Simulation summary

formula  symmetry  system  method  remark  substitution energy [eV]
ZrTiSi4  Amm2  Ni substituting for Si (site 4 of 4), 1 in 20  LDA  doubtful: it includes the strain energy of another functional's geometry  0.0
rock-salt CHf  Fm-3m  vanadium atom occupying a hafnium lattice site, substituted fraction x = 1/16  r2SCAN  doubtful  2.1